r²SCAN with half a core hole gives an O atom (neighbours Ga at 1.94 Å (which has 5 O), Zn at 2.01 Å (4 O), In at 2.06 Å (4 O); 2.79 Å from the defect) at an O vacancy (charge 0; the missing O was bonded to 1 Ga and 2 Zn; nearest metals Ga at 1.4 Å, Zn at 1.8 Å, Zn at 1.9 Å, Ga at 2.9 Å and Ga at 3.0 Å) in non-crystalline InGaZnO$_{4}$ formed by cooling at 3 kelvin per picosecond (1 eV broadening, energy scale calibrated to ZnO's measured peak) (remark: not checked against measurements; a learned potential made the glass) a peak cross-section of the O K-edge absorption (1st of 2 peaks) of 0.81 Mb and a peak cross-section of the O K-edge absorption (2nd of 2 peaks) of 1.10 Mb.